Computed values

r2SCAN+rVV10 run on vitreous SiO2, reaction Si-O + NH3 → Si-NH2 + H-O of one molecule with one Si-O bond, at one typical 1.63 Å bond of the attacked SiO4 unit, leaving O shared by 2 Si with a bond angle of 125°, transition-state values (remark: a learned potential made the glass) finished: distance from the attacked Si to the leaving O = 2.27 Å, distance from the attacked Si to the molecule's N = 1.77 Å, distance from the molecule's N to the transferred H = 1.80 Å, distance from the leaving O to the transferred H = 0.99 Å
r2SCAN+rVV10 run on amorphous organosilicate dielectric (SiCOH) averaging 0.67 methyl groups per silicon atom (simulated as Si27C18O45H54), reaction Si-O + NH3 → Si-NH2 + H-O of one molecule with one Si-O bond, at the saddle point for cleaving one typical 1.63 Å bond of a 148° Si–O–Si bridge, attacked Si center with 3 O and 1 C ligands, leaving O linked to 2 Si (remark: the glass is a bond-switching model) finished: distance from the attacked Si to the leaving O = 2.33 Å, distance from the attacked Si to the molecule's N = 1.87 Å, distance from the molecule's N to the transferred H = 1.08 Å, distance from the leaving O to the transferred H = 1.53 Å
r2SCAN+rVV10 run on carbon-doped oxide (SiCOH) with one CH3 per Si (amorphous Si22C22O33H66 model), reaction Si-O + HF → Si-F + H-O of one molecule with one Si-O bond, in the pre-reaction complex at one 1.63 Å bond selected for its low-energy transition state, attacked Si coordinated to 3 O and 1 C, leaving O to 2 Si at 132° to that bond (remark: the glass is a bond-switching model) finished: distance from the attacked Si to the leaving O = 1.66 Å, distance from the attacked Si to the molecule's F = 3.44 Å, distance from the molecule's F to the transferred H = 0.96 Å, distance from the leaving O to the transferred H = 1.66 Å
r2SCAN+rVV10 run on phosphosilicate glass with one P to eight Si (modelled as Si32P4O74), reaction Si-O + NH3 → Si-NH2 + H-O of one molecule with one Si-O bond, at one 1.63 Å bond picked for a low transition state and for a low product, with the attacked Si bonded to 4 O, and the leaving O to 1 P and 1 Si at an angle of 155° to the bond, in the product (remark: the glass is a bond-switching model) finished: distance from the attacked Si to the leaving O = 3.81 Å, distance from the attacked Si to the molecule's N = 1.69 Å, distance from the molecule's N to the transferred H = 4.63 Å, distance from the leaving O to the transferred H = 1.01 Å